Calculated properties

HSE06 gives AgPd<sub>2</sub>Zn (#123) (initial symmetry P4/mmm) (remark: without LO-TO splitting) a highest Γ-point phonon frequency of 206 cm^-1.

PBEsol gives a free-standing 2D crystal of PbFI (remark: without LO-TO splitting) a highest Γ-point phonon frequency of 330 cm^-1.

SevenNet-l3i5 (machine-learned potential) gives BiVSe<sub>4</sub> (#52) (remark: without LO-TO splitting) a highest Γ-point phonon frequency of 237 cm^-1.

PBEsol gives Rh<sub>5</sub>RuAl<sub>6</sub> (#65) (remark: without LO-TO splitting) a highest Γ-point phonon frequency of 421 cm^-1.